Computed values

Task: estimate the r2SCAN+rVV10 result for a 4-atom Ta cluster on α-cristobalite SiO2(101) with 4.9 F per nm² (lowest heaped or upright form).
Answer: shortest Ta-Ta bond length in the cluster 2.52 angstrom, minimum distance to surface F atoms 2.20 angstrom, sum of the Bader charges of the cluster atoms 1.25 e, cluster net spin magnetic moment from Hirshfeld analysis 0.1 μB and adhesion energy from a single-point free-cluster reference at the supported geometry (positive if bound) 2.11 eV

Task: estimate the rev-vdW-DF2 result for an ordered monolayer of the phosphonic acid C6H6F9O3P (R-PO(OH)2 → RPO3H* + H*, R = 1H,1H,2H,2H-perfluorohexyl, H* on a surface anion) on bare m-HfO2(-111) surface (1-molecule cell, 2.29 molecules/nm²) (remark: this kind of calculation missed its lab check; such tilts were far too large; protons moved, so the layer isn't quite the equation's product).
Answer: θ_tilt of the chains (vs surface normal) 61 °

Task: estimate the r2SCAN with semicore states result for an O atom (bonded to 2 In and 1 Ga at 1.85 to 2.11 Å) in reduced-density amorphous InGaZnO4 (ρ = 5.53 g cm⁻³) (no defects, quench #7) (remark: such values missed their lab check; a learned potential made the glass).
Answer: ¹⁷O quadrupolar coupling constant C_Q 3.86 MHz

Q: What does ωB97X-D3(BJ) give for the gas-phase protolysis PtCl2(CO)2 + HI → PtClI(CO)2 + HCl?
A: The ΔS_r(T = 298 K, P = 1 bar) is 2.8 J/(mol K) and the zero-point energy correction to the reaction enthalpy is 1.5 kJ/mol.

Task: estimate the DFT (r2SCAN) result for interstitial C diffusion in A-type La2O3 (path: the lowest for long-range travel within one plane, charge -2) (remark: a rival form or path lies close; not checked against measurements).
Answer: activation energy for migration under hydrostatic strain, volume change -1.5% 2.001 eV, activation energy for migration under hydrostatic strain, volume change +1.5% 1.898 eV, migration energy at -2% biaxial strain in the (001) plane 1.651 eV, migration energy at +2% biaxial strain in the (001) plane 2.181 eV, lowest migration barrier over all orientations with uniaxial stress along [100] giving -1% strain 1.904 eV and lowest migration barrier over all orientations with uniaxial stress along [100] giving +1% strain 1.906 eV

Q: What does DFT (PBEsol) give for LuCu4Al8 (I4/mmm) (structure optimized with r2SCAN)?
A: The average carrier speed at the Fermi level is 6.92 ×10⁵ m/s.

Q: What does ωB97M-V/SMD//B3LYP-D4 give for the Si-C bond-breaking step in wet etching of low-k SiCOH (modeled by the SiF3-CH3 cluster) by aqueous HF2⁻ (no further explicit waters, etchant at 1 mol/L, associative path) (remark: this method missed its lab check; the change with temperature is unreliable; with so few waters the separated reactants lie too high, so the etchant seems too reactive)?
A: The overall free-energy barrier ΔG‡ (80 °C, largest climb from the reactants or any earlier minimum) is 115.3 kJ/mol and the log10(k_Eyring/s⁻¹) per bond at 80 °C with 1 mol/L etchant is -4.2.

Q: What does rev-vdW-DF2 give for the surface step SiCH3* + H* → CH4* + Si* over Si-terminated CoSi2(111) (remark: this method missed its lab check)?
A: The activation barrier with respect to the separately adsorbed reactants is 2.38 eV.